Formula, Space group, System, Theory, Remark, Electron effective mass [m_0]
orthorhombic BaSrF2I2, "Imma, #74", -, DFT (PBE), -, 0.35
HfTiBr8, P2, -, PBE+D3(BJ), doubtful, 3.36
HgInGaTe4, I-4, -, SCAN, -, 0.08
rhombohedral ordered In0.5Ga0.5S, "R3m, #160", "sheet, 1 layer", PBE+D3(BJ), -, 0.22
monoclinic Lu4Ag2LiCuS8, "Cm, #8", -, DFT (PBE), doubtful, 0.78
orthorhombic Cs5Rb6NaO12, "Pmm2, #25", -, DFT (PBEsol), -, 0.83
YInGa4Al2N8, Pm, -, DFT (PBEsol), -, 0.19
Bi3SbTe6, Cm, "sheet, 2 layers", rVV10, -, 0.08
tetragonal Ba4F4BrClI2, "I4mm, #107", -, DFT (PBE), -, 0.50
triclinic Zn4Si3GeN8, "P1, #1", -, PBE+D3(BJ), -, 0.29
SnGeTeSe, Cm, -, PW91, doubtful: the gap is so narrow that the bands may be inverted, 0.19
monoclinic Y6TaNbO14, "C2/m, #12", -, DFT (PBE), doubtful, 2.57
Cd6Mg5HgS6Te6, P31m, -, r²SCAN+D4, -, 0.20
rhombohedral NaAlSSe, "R3m, #160", -, DFT (PBE), -, 0.38
hexagonal GaS, "P63mc, #186", -, DFT (LDA), -, 0.45
rhombohedral InSbSe3, "R3m, #160", -, DFT (LDA), -, 0.22
cubic perovskite KZnF3, -, -, vdW-DF-C09, -, 0.44
orthorhombic Tl2Ga2TeSe3, "Fmm2, #42", -, DFT (PBEsol), doubtful: the gap is so narrow that the bands may be inverted, 0.34
trigonal B6N3As2P, "P31m, #157", -, mBJ, -, 0.29
MgZnGa3AlO8, R3m, -, BLYP, -, 0.29
monoclinic MoTeSe, "C2/m, #12", "sheet, 2 layers", DFT (LDA), doubtful, 0.60
tetragonal RbK2AuO, "P4/mmm, #123", -, LAK, -, 0.38
monoclinic Mg2SiGeO6, "Cm, #8", -, DFT (PBEsol), -, 0.40
CsPbI2Br perovskite, "P4/mmm, #123", -, GLLB-SC, -, 0.20
rhombohedral ScInAl2O6, "R3, #146", -, DFT (PBEsol), -, 0.40
trigonal WSTe, "P-3m1, #164", "sheet, 1 layer", DFT (PBE), -, 0.64
Rb2FCl, P4/mbm, -, DFT (PBEsol), -, 0.44
Cd2Zn4S3Se3, Cm, -, DFT (r2SCAN), -, 0.15
Ge2COS, Cc, -, LAK, -, 0.36
rhombohedral K2BiSbO6, "R3, #146", -, DFT (LDA), -, 0.50
orthorhombic InGa2N3, "Cmc21, #36", -, r²SCAN+D3(BJ), -, 0.14
tetragonal LaNO4, "I41/amd, #141", -, DFT (PBE), doubtful, 0.92